Calculated properties

r²SCAN+rVV10 gives ScRhTe(331) surface (F4̄3m) (remark: may be polar) a γ_surf of 1.5 J/m^2.
r²SCAN+U predicts that TmCrF₆(100) surface (Fm3̄m) has a γ_surf of 0.8 J/m^2.
derived from the RPA on formation and cohesion (on r²SCAN's orbitals) gives alpha-lanthanum metaborate a formation energy per oxygen atom in the random phase approximation of -4.99 eV.
HSE06 hybrid DFT gives HgCr2Se3S (Imm2) a calculated band-gap energy of 0.5 eV.
diffusion Monte Carlo on cohesion (with LDA's fixed nodes, against r²SCAN+rVV10) gives Ba2Ca2Sb2O (I4/mmm) a DMC correction to the cohesive energy of -0.39 eV/atom.
r2SCAN meta-GGA gives Fe5Pt4 (I4/mmm) a net magnetic moment μ of 1.9 μ_B/atom.
r²SCAN+rVV10 gives KSrP₃O₉ (P1̄) a cell volume per atom of 14 Å³ per atom.
r²SCAN+rVV10 gives triclinic niobium trisulphide a density ρ of 4.09 g cm⁻³, an energy above the convex hull of competing phases of 21 meV per atom and an E_coh per atom of 4.95 eV/atom. Experimentally, NbS3 (P-1) has a density of 4.143 g/cm³ (distorted ZrSe3 type).
r2SCAN meta-GGA gives MgZnO₂ (P3m1) a net magnetic moment μ of 0.0 μ_B/atom.
r2SCAN meta-GGA gives LaPt₂Si₂ (P4/nmm) a cell volume per atom of 18 Å³ per atom.
r²SCAN+U predicts that beta-dinickel diphosphate has a shear modulus of 69 GPa and a modulus of elasticity of 178 GPa.
r²SCAN, from the elastic constants gives AgBi5S8 (C2/m) a compressional wave speed in the polycrystal of 3.17 km s⁻¹, a polycrystalline transverse sound velocity of 1.67 km s⁻¹ and a θD from the elastic constants Cij of 184 K.
r²SCAN+rVV10 gives α-Hg₃S₂Cl₂(110) surface (I2₁3) a γ_surf of 0.5 J/m^2.
r2SCAN meta-GGA gives KBaAlH₆ (F4̄3m) a formation energy of -0.5 eV/atom.
HSE06 hybrid DFT gives Rb2Ba2O3 (R-3m) a calculated band-gap energy of 1.7 eV.
r²SCAN+rVV10 predicts that CdPdSeO₆ (P3̄1c) has a net magnetic moment μ of 0.0 μ_B/atom.